Computed values

low-density non-crystalline InGaZnO4 (mass density 5.53 g/cm³), O atom (neighbours Ga at 1.87 Å (which has 4 O), Zn at 2.02 Å (4 O), Zn at 2.05 Å (4 O), Ga at 2.13 Å (4 O); 2.53 Å from the defect) at an O vacancy holding two H (charge 0; as two H on metals; the missing O was bonded to 2 In, 1 Ga and 1 Zn; nearest metals Ga at 1.7 Å, Zn at 2.1 Å, In at 2.5 Å, In at 2.8 Å and Ga at 2.9 Å) | r2SCAN meta-GGA (remark: not checked against measurements; a learned potential made the glass; with the core hole its sign may differ) | initial-state oxygen 1s core-electron binding energy minus its mean value in the film without defects: 0.19 eV | initial-state oxygen 1s core-electron binding energy minus that of the same atom without the defect: -0.44 eV